Calculated properties

Crystal; Case; Functional; Remark; Core-level C 1s binding-energy shift (relative to C bonded to 3 H and N in gaseous Zr(NMe2)4, a mean over 8 such atoms, after adding the adsorbate-free surface's work function) [eV]; Initial-state part of the C 1s shift (relative to C bonded to 3 H and N in gaseous Zr(NMe2)4, a mean over 8 such atoms, after adding the adsorbate-free surface's work function) [eV]; Final-state (screening) part of the C 1s shift (relative to C bonded to 3 H and N in gaseous Zr(NMe2)4, a mean over 8 such atoms, after adding the adsorbate-free surface's work function) [eV]
Ru(0001) slab with H adatoms in threefold fcc sites at full monolayer coverage; "C atom (bonded to 3 H and N; one of 8 alike) of intact adsorbed Zr(NMe2)4, coverage 0.99 per nm²"; r²SCAN ΔSCF on r²SCAN+rVV10 geometries; "not checked against measurements; partly dissociated, with a bond stretched by over 18%; a bond of the surface opens"; -0.63; 1.00; -1.63